Formula & Symmetry & Method & Result \\
\hline
LiBaGdO3 & Cmcm & r2SCAN meta-GGA & average Bader volume of Li 2.8 Å^3; average Bader volume of Ba 24.1 Å^3; average Bader volume of Gd 14.7 Å^3; average Bader volume of O 16.3 Å^3 \\
C10H4BrFO3 & P212121 & r²SCAN+rVV10 & V$_{zz}$ at the Br nucleus 80.2 ×10²¹ V/m²; EFG asymmetry parameter η at the Br site 0.13; abs(C$_{Q}$) for Br 599 MHz; highest ν$_{NQR}$(Br) 300 MHz; V$_{zz}$ at the F nucleus 27.6 ×10²¹ V/m²; EFG asymmetry parameter η at the F site 0.22 \\
cubic Cu$_{3}$Ir$_{4}$O$_{12}$ & Im-3 & r²SCAN+U & bare plasma frequency ω$_{pl}$ 2.01 eV; rms band velocity at the Fermi level 1.91 ×10⁵ m/s; ρλ 29.5 ×10⁻¹⁶ Ω m²; current spin polarisation P -64 % \\
C3H4N6O & P21/c & r²SCAN+rVV10 & effective mass of electrons 5.00 m₀ \\